DFT results

crystal & case & functional & remark & result \\
\hline
Hf$_{0.5}$Zr$_{0.5}$O$_{2}$:Lu,Ta (6.25 and 6.25 cat%, respectively) in the monoclinic P21/c phase & stress-free, Hf$_{14}$Zr$_{14}$Lu$_{2}$Ta$_{2}$O$_{64}$ SQS supercell, one configuration & HSE06 on r2SCAN+rVV10 geometries & not checked against measurements & relative energy with respect to the ferroelectric Pca2_1 phase -61.5 meV per formula unit \\
the gas-phase dissociative electron attachment e⁻ + ReOCl → ReO⁻ + Cl & - & r2SCAN-D4//ωB97X-D3(BJ) & not checked against measurements & thermodynamic threshold (T = 0 K) 3.47 eV \\